C on Si's site next to O on C's site in 4H-SiC (P63mc) (4H polytype, charge +1, spin 1/2, on the hexagonal site of C and the quasi-cubic site of Si, about Cs symmetry, nucleus: C with 1 C at 1.56 Å and 3 Si at 1.91 to 1.95 Å, 1.56 Å from the atom with the most spin, mean of 3 alike) was studied in DD-PBE0 on HSE06 geometries, where its carbon-13 contact hyperfine coupling equals -19.6 MHz, its ¹³C anisotropic hyperfine parameter b (A∥ = a + 2b) equals 2.22 MHz and its integrated spin magnetization in the atom's Voronoi volume equals 0.022 electrons. Si on C's site next to a vacancy of C in C (Fd-3m) (charge -1, spin 1/2, about C2h symmetry, nucleus: C with 3 C at 1.51 to 1.54 Å and 1 Si at 1.98 Å, with the most spin, mean of 4 alike) was studied in hybrid DFT (HSE06), where its carbon-13 contact hyperfine coupling equals 71.4 MHz, its ¹³C anisotropic hyperfine parameter b (A∥ = a + 2b) equals 19.5 MHz, its integrated spin magnetization in the atom's Voronoi volume equals 0.168 electrons, its l = 0 projected spin population in the atom's PAW sphere equals 0.013 electrons and its p-orbital spin population in the atom's PAW sphere equals 0.106 electrons.